crystal; symmetry; case; functional; remark; CBM effective mass [m_0]
YScTa2O8; P2; -1.6% (001) biaxial strain; AM05; doubtful; 3.12
HfGeSi2O8; Pm; -; DFT (PBE); -; 0.56
lanthanum orthotantalate; P2/c; +1% strain applied along the [001] axis; WC; -; 1.59
CuAlSSe; Cc; -; DFT (PBE); -; 0.15
CdZnW2O8; P2; +3% [001]/[010] shear strain; DFT (PBE); -; 1.65
SnZrS4; -; 2D sheet; DFT (PBEsol); doubtful: the gap is so narrow that the bands may be inverted; 0.37
InAl2P3; P3m1; -2.4% biaxial strain in the (0001) plane; DFT (PBEsol); -; 0.33
GaAl2P2N; Imm2; -; vdW-DF; -; 0.20
CuAu-ordered Ga2PAs; P-4m2; +0.8% (001) biaxial strain; PBE+D3; -; 0.05
W3MoSe8; P-6m2; +2% uniaxial strain along [11-20]; GFN1-xTB (tight binding); -; 1.04
BaPbZr2O6; I-42m; -; DFT (r2SCAN); doubtful; 0.49
Mg2Zn3O5; R3m; -; DFT (r2SCAN); -; 0.26